Simulation summary

compound  space group  case  functional  remark  result  expt.
orthorhombic Ti2Au2AlGa3  Fmmm  -  PET-MAD-S 1.6 (machine-learned potential)  -  V/N 15.8 Å³/atom  -
Y3PSb2  C2/m  -  r²SCAN  -  D(E) averaged from about 0.4 eV below to about 0.4 eV above EF 0.143 states/eV per atom  -
PbC4O4  I41/amd  neutral C vacancy (3-fold site), 36-atom cell, from the pure elements  MACE-MPA-0 (machine-learned potential)  -  ΔEf 1.21 eV  -
Tl2CN2  P-1  neutral Tl vacancy (site 2 of 3), 30-atom cell, from the pure elements  LDA  doubtful: it includes the strain energy of another functional's geometry  ΔEf 1.63 eV  -
W2NCl8  P-1  S substituting for Cl (site 4 of 4), 1 in 24  rVV10  -  substitutional energy 0.99 eV  -
Sc2GeS  R-3m  (10-10) surface, 4.3 Å film  PBEsol  -  D(E) averaged from about 0.2 eV below to about 0.2 eV above EF 0.726 states/eV per atom  -
orthorhombic V12Ga3Sn  Pmmm  neutral Ga vacancy (site 1 of 2), 32-atom supercell  PBEsol  -  D(E) averaged from about 0.4 eV below to about 0.4 eV above EF 1.331 states/eV per atom  -
YGe  I41/amd  (001) surface, 5.3 Å film  LDA  doubtful: it includes the strain energy of another functional's geometry  specific surface energy 1.13 J/m²  -
tetragonal WPt14Pd  P4/mmm  -  HSE06  -  D(E) averaged from about 0.4 eV below to about 0.4 eV above EF 0.884 states/eV per atom  -
YInO3  P63cm  Tl substituting for In, 1 in 6  r2SCAN+rVV10  -  substitutional energy 2.65 eV  -
B1 SrS  -  (001) face, thickness t = 9.0 Å  HSE06  -  VBM depth below vacuum 5.12 eV  -
tetragonal TiMoCo6  P4/mmm  neutral Mo-on-Ti antisite, pure-element reservoirs, 32-atom supercell  PBEsol  -  ΔEf 1.00 eV  -
rhombohedral Pd2AuSn4  R-3m  (10-11) face, thickness t = 3.7 Å  PBEsol  -  specific surface energy 0.76 J/m²  -
tetragonal Hf2NbGe  P4/mmm  -  r²SCAN  -  length of lattice vector a 3.506 Å; cell parameter along the c axis 6.128 Å  -
tetragonal Mg2Y3Sc  P4/mmm  -  r²SCAN  -  length of lattice vector a 3.714 Å; cell parameter along the c axis 12.31 Å  -
tetragonal Ru2Al3  I4/mmm  Bi atom occupying an Al lattice site (next to 6 Al and 8 Ru), substitution level 1/15  v2-sregTM  -  D(E) averaged from about 0.4 eV below to about 0.4 eV above EF 0.240 states/eV per atom  -
rhombohedral Pd4Ga3Ge  R3  Pb atom occupying a Ga lattice site, substitution level 1/12  PBEsol  -  D(E) averaged from about 0.4 eV below to about 0.4 eV above EF 0.265 states/eV per atom  -
trigonal HfZrSSe3  P-3m1  neutral S-on-Se antisite (site 3 of 3), 48-atom supercell  DD-PBE0  -  computed largest eigenvalue gap in the neighborhood of the Fermi level 0.807 eV; computed energy gap between occupied and unoccupied states 0.807 eV  -
tetragonal GaB4P4Sb  I-4  -  HSE06  -  V/N 14.1 Å³/atom  -
CrRh8  I4/mmm  neutral Cr-on-Rh antisite (next to 2 Cr and 10 Rh), 27-atom cell, Rh-rich  HSE06  doubtful: it includes the strain energy of another functional's geometry  ΔEf -4.77 eV  -
HfFe4Ge6  I-42m  (001) surface, 8.6 Å film  HISS  -  CBM depth below vacuum 4.68 eV  -
LaHf2Pd9  P4/mmm  neutral Hf-on-Pd antisite (site 3 of 4), 24-atom cell, from the pure elements  MACE-MPA-0 (machine-learned potential)  -  ΔEf 1.93 eV  -
LaPd5Ag2  I4/mmm  (100) surface, 6.2 Å film  PBEsol  -  specific surface energy 1.44 J/m²  -
SrPt2GaAl  I-4m2  (100) surface, 8.4 Å film  PBEsol  -  specific surface energy 1.18 J/m²  -
tetragonal Ti2Pd2Ag  P4/mbm  (100) face, thickness t = 14.8 Å  HISS  -  computed E_gap 0.00 eV  -
tetragonal AlB2As3  I-4m2  (100) face, thickness t = 3.5 Å  r²SCAN  -  average nearest-neighbor distance ⟨dNN⟩ 2.057 Å; vertical distance between the film's topmost and bottommost nuclei 5.026 Å; minimum atomic pair distance r_min 1.957 Å  -
orthorhombic SnPbGe4Si10  Amm2  -  optB88-vdW  -  directionally averaged hole effective mass (harmonic mean) 0.116 m_e; median of the energy distribution of optical transitions 3.134 eV; mixing energy relative to SnGe2Si5 and PbGe2Si5 in the I-42m structure 0.604 meV per atom  -
full-Heusler MgPd2Sb  -  (110) face, thickness t = 6.8 Å  HSE03+SOC  doubtful: it includes the strain energy of another functional's geometry  specific surface energy 0.84 J/m²  -
monoclinic Y4Fe4InGa  C2/m  -  PET-OMat-S (machine-learned potential)  -  incompressibility 77 GPa  -
LaTiO3  C2/m  (100) surface, 13.1 Å film  HISS+SOC  doubtful  computed E_gap 0.40 eV  bulk LaTiO3 (phase not stated): band gap = 0.2 eV (Mott insulating phase, approximate)
tetragonal CuBS2  I-42d  Zr atom occupying a Cu lattice site, substitution level 1/10  PET-OMat-S (machine-learned potential)  -  substitutional energy 1.89 eV  -
rhombohedral Mg3Ni2In2  R-3m  (0001) face, thickness t = 13.9 Å  r²SCAN  -  specific surface energy 0.94 J/m²  -